Simulation summary

r²SCAN gives α″-Fe8N(110) surface a surface energy per unit area of 2.24 J/m².
GGA-PBEsol gives Ti5N2(21-1) surface (space group C2/c) a surface energy per unit area of 2.48 J/m².
r²SCAN predicts that Nb4C2P(130) surface (space group Cmcm) has a surface energy per unit area of 1.65 J/m².
r²SCAN gives the (100) surface of PaZrCo (space group Fddd) (no spin) a surface energy per unit area of 1.80 J/m².
r²SCAN+U+rVV10 gives WNiO4(010) surface (space group P21/c) a surface energy per unit area of 0.95 J/m².
r²SCAN predicts that Bi2BaO6(10-11) surface (space group P-31m) has a surface energy per unit area of 0.71 J/m².
r²SCAN gives AlBa2Ge2(231) surface (space group Immm) a surface energy per unit area of 0.54 J/m².
r²SCAN gives PbPd24Co7(111) surface (space group Pm-3m) a surface energy per unit area of 1.34 J/m².
r²SCAN+rVV10 predicts that Al2CdSe4(210) surface (space group Fd-3m) has a surface energy per unit area of 0.66 J/m².
r²SCAN+rVV10 predicts that 3R-GaSe(11-20) surface has a surface energy per unit area of 0.84 J/m².
LDA predicts that the (130) surface of Nb10C7 (space group C2/m) has a surface energy per unit area of 3.03 J/m².
r²SCAN gives the (201) surface of Ti2CuSi2 (space group P4/mbm) a surface energy per unit area of 1.77 J/m².
r²SCAN predicts that L12 AlCu3(221) surface (space group Pm-3m) has a surface energy per unit area of 1.67 J/m².
r²SCAN+rVV10 predicts that Au2GeTe2S(111) surface (space group Cmc21) has a surface energy per unit area of 0.26 J/m².
r²SCAN predicts that the (10-10) surface of Ti4SiN3 (space group P63/mmc) has a surface energy per unit area of 1.65 J/m².
r²SCAN+rVV10 predicts that the (110) surface of ZnAl2S4 (space group I-4) has a surface energy per unit area of 0.98 J/m².
r²SCAN gives Hf6Sr24O35Te(011) surface (space group P1) a surface energy per unit area of 0.84 J/m².
r²SCAN predicts that the (132) surface of Zn5TeSe4 (space group I-4) has a surface energy per unit area of 0.39 J/m².
LDA predicts that CaB4(201) surface (space group P4/mbm) has a surface energy per unit area of 2.08 J/m².
r²SCAN+rVV10 gives Ga2TeSe2(110) surface (space group Cc) (remark: may be polar) a surface energy per unit area of 0.55 J/m².
r²SCAN+U+rVV10 predicts that the (111) surface of Ba2NiWO6 (space group Fm-3m) has a surface energy per unit area of 1.31 J/m².
r²SCAN predicts that Ga8Ag7NaSe8S8(010) surface (space group P1) has a surface energy per unit area of 0.39 J/m².
r²SCAN gives AlTa3(221) surface (space group Pm-3n) a surface energy per unit area of 2.36 J/m².
r²SCAN+rVV10 gives ThIn2Se3(20-1) surface (space group P21/m) a surface energy per unit area of 0.19 J/m².
r²SCAN predicts that the (121) surface of Zr3Si (space group P42/n) has a surface energy per unit area of 2.00 J/m².
r²SCAN predicts that Pd2Mn(010) surface (space group Pnma) has a surface energy per unit area of 1.69 J/m².
r²SCAN gives Sn3CuZr5(10-12) surface (space group P63/mcm) a surface energy per unit area of 1.63 J/m².
r²SCAN gives the (01-15) surface of Cu8GaAl7O16 (space group R-3m) a surface energy per unit area of 1.53 J/m².
r²SCAN gives AgPd8(411) surface (space group I4/mmm) a surface energy per unit area of 1.63 J/m².
r²SCAN gives CuKTe(11-24) surface (space group P63/mmc) a surface energy per unit area of 0.34 J/m².
r²SCAN predicts that the (310) surface of SrCu3Sn4O12 (space group Im-3) (remark: may be polar) has a surface energy per unit area of 1.58 J/m².
r²SCAN+rVV10 gives MgSiAsP(110) surface (space group I212121) a surface energy per unit area of 0.94 J/m².